DFT results

1. antipolar Pbca phase of ZrO₂ with Ba substituted on 6.25% of the cation sites and 3.12% of the O sites vacant for charge compensation, film constrained in plane to the (001) net of the polar phase, biaxially strained by 0%, own lowest-energy orientation, alloy modeled by one Zr₃₀Ba₂O₆₂ SQS: DFT-LDA (remark: not checked against measurements) minimum pseudocubic lattice parameter 5.012 Å, intermediate pseudocubic lattice parameter 5.082 Å, longest pseudocubic axis 5.254 Å
2. amorphous oxide of Ga and Zn in the atomic ratio 5:1, O atom (bonded to 3 Ga; 3.35 Å from the defect) at an O vacancy (charge 0; the missing O was bonded to 2 Ga and 1 Zn; nearest metals Ga at 1.6 Å, Ga at 1.7 Å, Zn at 2.6 Å, Ga at 3.0 Å and Ga at 3.3 Å): DFT (r2SCAN) (remark: such values missed their lab check; a learned potential made the glass) ¹⁷O C_Q 4.99 MHz, EFG asymmetry parameter η 0.87
3. t-Hf₀.₅Zr₀.₅O₂:Ba (P42/nmc) with 3.12% Ba on the cation sublattice and 1.56% charge-compensating V_O on the O sublattice, film constrained in plane to the (001) net of the polar phase, biaxially strained by +2%, own lowest-energy orientation, alloy modeled by one Zr₁₆Hf₁₅BaO₆₃ SQS: DFT-LDA (remark: the same calculation in r2SCAN+rVV10 missed its lab check; the tetragonal cell is distorted, and is tetragonal only on average) relative energy (polar Pca2_1 film = 0) 55.6 meV per formula unit
4. B4 ZnO, Vac_Zn–F_O complex, μ_tot(q = +1) = 2 μB, μ_tot(q = 0) = 1 μB: DD-r²SCAN trap level Et − Ev (0/+) 0.89 eV, trap depth Ec − Et (0/+) 2.46 eV
5. Al2 Cu1 (I4/mcm), freestanding 1.1 nm thick membrane with (100) surface orientation, made, 11-layer slab, Al-terminated on both sides, outermost Al–Al interlayer spacing 1.09 Å before relaxation, ordered H adlayer on the top surface at 3.5 atoms/nm², transport along [010] at 300 K: PBEsol on rescaled r²SCAN geometries (remark: not checked against measurements; partly reconstructed from the ideal cut) Sharvin conductance per unit width with EF shifted by -0.2 eV 10.1 G₀/nm, Sharvin conductance per unit width with EF shifted by -0.1 eV 10.4 G₀/nm, Sharvin conductance per unit width with EF shifted by +0.1 eV 9.15 G₀/nm, Sharvin conductance per unit width with EF shifted by +0.2 eV 9.29 G₀/nm
6. a single Sn adatom at a B step (with a triangular microfacet) of Pt(111): transition-state theory on PBEsol (remark: the same calculation in r2SCAN+rVV10 missed its lab check on barriers; the prefactor is assumed, and may be tenfold off) Γex per path for step descent at 25 °C 0.20 s⁻¹, Γex per path for step descent at 100 °C 82 s⁻¹, Γex per path for step descent at 250 °C 76000 s⁻¹, Γex per path for step descent at 400 °C 3.3e+06 s⁻¹
7. Al(CH₃)₂Cl* → Al(CH₃)Cl* + CH₃* on RuAl(100) with Al termination and a CO precoverage of 11.2 per nm², surface cell area 1.07 nm²: RPBE//rev-vdW-DF2 (remark: the layer rearranges into a higher form than its reference, and a lower one may exist; the barrier may be far too high, as the top wasn't joined to the reactant; no saddle, as the path falls straight to the products) maximum energy along the proposed reaction path, relative to the gas-phase reactant 6.22 eV
8. hydroxylated α-Al₂O₃(0001) surface bearing 15.3 bridging OH per nm², reaction O-AlMeCl* + N2O → O-AlCl(OMe)* + N2 (oxidant's insertion; following O-H* + AlMe2Cl → O-AlMeCl* + CH4; the grafted Al is bonded to one O and two OH of the surface), 1.37 nm² supercell: transition-state theory on rev-vdW-DF2//r²SCAN+rVV10 (remark: not checked against measurements) log_10 k(300 °C) for barrier crossing by the adsorbed reactant (k in s⁻¹) -1.0, log_10 k(400 °C) for barrier crossing by the adsorbed reactant (k in s⁻¹) 0.9
9. wurtzite AlN co-doped with Ca (16.7% of cation sites) and Hf (16.7% of cation sites), (0001) film, biaxial strain ε = -2%, one Al₃₂Ca₈Hf₈N₄₈ quasirandom cell, lowest-lying unconstrained +P to −P path found, 48 f.u.: HSE06 on r²SCAN+rVV10 geometries calculated Eg (at the transition state) 3.1 eV
10. amorphous oxide of Ga and Zn in the atomic ratio 2:1, Zn atom (bonded to 4 O at 1.87 to 1.99 Å), undefected host, quenched structure no. 8: LAK on r²SCAN geometries (remark: such values missed their lab check; a learned potential made the glass; the sign means little, as η is near 1) zinc-67 quadrupolar coupling C_Q 20.5 MHz
11. hydroxylated monoclinic HfO₂ (1̄11) facet with 2.3 terminal OH and 2.3 μ-OH groups per nm², Zr atom (in C7H12NOZr; bonded to O, N and 5 C, and to 2 O of the surface) of the adsorbed product of the step O-Zr(C5H5)(NMe2)2* + H2O → O-Zr(C5H5)(NMe2)(OH)* + HNMe2 (earlier: ZrCp(NMe2)3 binds at O-H and loses NMe2 as HNMe2), areal coverage of 0.76 per square nanometer: HSE06 ΔSCF on r²SCAN+rVV10 geometries (remark: not checked against measurements; the product may have lower forms; less sure for a transition metal in a compound) ΔEB Zr 3d5/2 relative to ZrCp(NMe2)3 in the gas phase, Zr with 3 N and 5 C neighbours 0.90 eV
12. pristine Ru(0001), C atom (in C3H9Si; bonded to 3 H and Si) of the adsorbed product of the step SiMe3(NMe2) → SiMe3* + NMe2*, areal coverage of 0.99 per square nanometer: r²SCAN ΔSCF on r²SCAN+rVV10 geometries (remark: its lab check passed, but had no case like this; the product may have lower forms) C 1s core-level binding energy relative to EF (calibrated against one experimental peak) 283.69 eV